Computed values

Within HSE06 ΔSCF on r2SCAN+rVV10 geometries, a C atom (in C5H2F6O2; bonded to H and 2 C) of reacted hexafluoroacetylacetone (enol) (turned into C5H3F6O3 (with OH from the slab, on Ge)) on Ge(100)-2×1 surface saturated with H–Ge–Ge–OH dimers, all oriented the same way within a row (surface coverage 0.78 nm⁻²) (remark: its lab check passed, but had no case like this; other products may be lower) is found to have a C 1s binding energy (referenced to the vacuum level of the adsorbate-free surface, calibrated to one measured line) of 289.58 eV.
Within DD-PBE0 on HSE06 geometries, Ca incorporated on the Sn sublattice (CaSn) in tetragonal rutile tin dioxide (charge -1, spin 1/2, about Cs symmetry, nucleus: Ca with 6 O at 2.19 to 2.37 Å, part of the defect, 2.37 Å from the atom with the most spin) is found to have a C_Q(⁴³Ca) of -3.67 MHz and a local spin population from Voronoi analysis of -0.003 electrons.
Re_6 adsorbed on pristine rutile TiO2(110) (most favorable adsorption geometry found, cluster unreacted with the surface) was studied in PBEsol (remark: the same calculation in r2SCAN+rVV10 missed its lab check; a cluster reacted with the surface in this method; depends on the slab's thickness), where its formation energy per atom with respect to bulk metal equals 2.59 eV, its mean adsorption energy per atom relative to free atoms (positive = exothermic) equals 6.20 eV and its reaction energy for dissociation into adsorbed fragments of 3 and 3 atoms equals 4.02 eV.
Within DD-PBE0, chlorine incorporated in place of oxygen in an amorphous oxide of In, Ga and Zn in the atomic ratio 1:3:2 (nearest neighbors of the original O atom: Ga (1.85 Å), In (2.06 Å), In (2.12 Å), Zn (2.47 Å)) (remark: a learned potential made the glass; not checked against measurements; one site in one model) is found to have a Fermi level, counted upwards from the conduction band minimum, at which the ion takes two electrons and parts into a neutral O vacancy and a distant ion (charge +1) of -0.79 eV.
The H–Mg complex (H_i–Mg_Al) in wurtzite aluminum nitride (P6_3mc) (μ_tot(q = -1) = 1 μB, μ_tot(q = -2) = 0 μB) was studied in r2SCAN (remark: one charge is never the lowest (negative U); the pair isn't bound at some charges; this method missed its lab check), where its (1-/2-) double acceptor level above the valence band equals 2.37 eV and its (1-/2-) double acceptor level below the conduction band equals 2.53 eV.
Within HSE06, Ga incorporated on the Zr sublattice (GaZr) in baddeleyite (zirconia) (charge +2, spin 3/2, about C1 symmetry, nucleus: O with 3 Zr at 2.09 to 2.17 Å and 1 O at 2.30 Å, 5.15 Å from the atom with the most spin) (remark: a lower, rearranged state exists) is found to have an isotropic hyperfine interaction with the oxygen-17 nucleus of -16.3 MHz, a uniaxial hyperfine constant b of the oxygen-17 nucleus (A∥ = a + 2b) of -16.3 MHz, a ¹⁷O C_Q of -4.47 MHz, an asymmetry of the EFG tensor of 0.26, a local spin population from Voronoi analysis of 0.299 electrons and a s contribution to the site's PAW-sphere spin magnetisation of 0.008 electrons.
Within rev-vdW-DF2, the decomposition of *Ir(CH2CHCH2)3 to *Ir(CH2CHCH2)2 and *CH2CHCH2 on CO-modified Ir(211) (CO coverage 7.7 nm⁻²) (slab area 1.82 × 10⁻¹⁴ cm² per cell) is found to have a breaking Ir-C bond distance at the TS of 2.27 angstrom, an imaginary frequency of the transition state (magnitude, rigid slab) of 158 cm⁻¹, a transition-state net Bader charge of the adsorbate of 0.08 e and a ΔE_ZPE‡ for the forward reaction of -0.04 eV.
One impact of a neutral 25 eV Ar atom on clean amorphous Al2O3 surface (incidence ⊥ surface, O 0.79 Å off the incident axis at depth 0.6 Å, Al 0.88 Å off it at depth 1.2 Å, slab T = 0 K, depth from the top host atom (+ below, − above)) was studied in r2SCAN molecular dynamics (remark: one trajectory, not a mean; a learned potential made the glass), where its ΔE_pot at 1.2 fs equals -0.02 eV, its ΔE_pot at 7.1 fs equals 0.14 eV, its ΔE_pot at 13.1 fs equals 1.56 eV, its ΔE_pot at 19.5 fs equals 6.66 eV, its ΔE_pot at 27.5 fs equals 13.51 eV and its ΔE_pot at 31 fs equals 13.19 eV.
Hf on Si's site next to S on O's site in alpha-quartz SiO2 (P3221) (charge +3, spin 1/2, about C1 symmetry, nucleus: S with 1 O at 1.58 Å and 1 Si at 2.34 Å, part of the defect and with the most spin) was studied in HSE06 (remark: the isotropic part lacks core polarization), where its A_iso(³³S) equals 35.1 MHz and its dipolar part T of the ³³S hyperfine tensor (A∥ = A_iso + 2T) equals 80.6 MHz.
Within r2SCAN, F on O's site next to Sc on Hf's site in HfZrO4 (Pc) (polar orthorhombic phase, Hf and Zr in alternate (001) planes, charge 0, on the O site with 2 Hf at 2.04 to 2.13 Å and 1 Zr at 2.17 Å) (remark: such values missed their lab check) is found to have an initial-state O 1s core-level binding energy shift relative to the pristine crystal for an atom 2.2 Å from the defect center of -0.14 eV, an initial-state O 1s core-level binding energy shift relative to the pristine crystal for an atom 2.3 Å from the defect center of -0.15 eV, an initial-state O 1s core-level binding energy shift relative to the pristine crystal for an atom 2.4 Å from the defect center of -0.16 eV, an initial-state O 1s core-level binding energy shift relative to the pristine crystal for an atom 2.6 Å from the defect center of -0.18 eV, an initial-state O 1s core-level binding energy shift relative to the pristine crystal for an atom 2.8 Å from the defect center of -0.21 eV and an initial-state O 1s core-level binding energy shift relative to the pristine crystal for an atom 2.9 Å from the defect center of 0.02 eV.
Within r2SCAN+rVV10, monoclinic (P21/c) HfO2 with N on 3.12% of the anion sites and H on 3.12% of the anion sites (stress-free, Hf32O60N2H2 cell) is found to have a ⟨Z*⟩ of Hf of 5.09 e, a ⟨Z*⟩ of O of -2.58 e, a ⟨Z*⟩ of N of -3.19 e and a ⟨Z*⟩ of H of -0.91 e.
Within PBEsol (partly with r2SCAN force constants) + T-matrix and Boltzmann transport, B on As's site in zinc-blende AlAs (F-43m) (neutral, 2 unpaired electrons, 1e20 defects/cm³) (remark: the same calculation in r2SCAN missed its lab check; leaves out scattering by the defect's spin or reorientation; rough, as its electronic state depends on the k-points; sensitive to a small gap between the defect's levels) is found to have a phonon thermal conductivity at 300 K with mean free paths limited to 20 nm by boundary scattering of 5.43 W/(m·K), a phonon thermal conductivity at 300 K with mean free paths limited to 100 nm by boundary scattering of 9.89 W/(m·K) and a phonon thermal conductivity at 300 K with mean free paths limited to 1000 nm by boundary scattering of 16.6 W/(m·K).
the elementary step AlCl3* → AlCl2* + Cl* on Al3Ta(110) (Al termination) with CH3O pre-adsorbed at 8.6 per nm² (slab area 1.4 × 10⁻¹⁴ cm² per cell) was studied in r2SCAN+rVV10//rev-vdW-DF2 (remark: the same calculation in rev-vdW-DF2 missed its lab check on clean surfaces' barriers; the saddle has no imaginary mode on a rigid slab; the surface itself rearranges; counts from the reactant's rearranged layer; the top may be too high, as its layer is in a higher form than the reactant's), where its transition-state energy referenced to the vapour-phase reactant equals 0.77 eV.
Within HSE06, the vacancy–W complex (VZn–WIn) in IGZO (P2/m) (with an ordered cation distribution, In sublattice site surrounded by 6 O at 2.19 Å on average, net spin moment 1 μB when the charge is +2 and 0 μB when it is +1) (remark: such values missed their lab check) is found to have an emission bandwidth at 0 K for electron capture by a center of charge +2 of 0.47 eV.
Within r2SCAN+rVV10, one Kr atom in amorphous-phase MgAl2O4 (at one cell's bottleneck, in a ring of 5 Al and 5 O atoms, centred 1.59 Å from the nearest atom of the undisturbed glass, closest contact Kr to O 2.54 Å, at the transition state) (remark: a learned potential made the glass; bonds of the glass change; a lower path may be missing; the top is approximate, as no saddle converged) is found to have a q_Bader(Kr) of -0.05 e, a Δr_max of the host atoms of 1.75 angstrom, a ΔE_strain of the amorphous host of 2.58 eV and a locked-in strain energy following removal of the guest species of 1.53 eV.
a single molybdenum adatom on Ta(110) whose surface layer is a quarter Ge was studied in RPBE (remark: not checked against measurements; a lower route may have been missed; a lower site may have been missed; the adatom is metastable, as it's lower once it enters or rearranges the surface; it may sink or react before it hops; the clean slab's structure differs between functionals; the added element's arrangement is assumed), where its exchange diffusion barrier with a surface atom equals 0.514 eV.